Computed values

LiNbIrAl (space group F-43m), interstitial H by a hydrogen-like model (on r²SCAN+rVV10's band mass) (remark: a hydrogen-like estimate) -> donor ionization energy 0.00 eV, depth of the deepest CTL from the closest band edge 0.00 eV
thorium molybdate (space group P2$_1$/c), ruthenium interstitial defect ($\mathrm{Ru_{i}}$) by r²SCAN, against HSE06's band edges -> donor ionization energy 1.57 eV, acceptor level position above E$_v$ 4.67 eV, depth of the deepest CTL from the closest band edge 2.01 eV
Sc$_2$Ge$_3$Br$_{12}$ (space group Pm), gallium replacing germanium ($\mathrm{Ga_{Ge}}$) by r²SCAN+rVV10, against HSE06's band edges -> donor ionization energy 1.48 eV, acceptor level position above E$_v$ 1.72 eV, depth of the deepest CTL from the closest band edge 1.48 eV
strontium scandate (space group Pnma), sodium interstitial defect ($\mathrm{Na_{i}}$) by r²SCAN, against HSE06's band edges -> donor ionization energy 0.26 eV, depth of the deepest CTL from the closest band edge 0.26 eV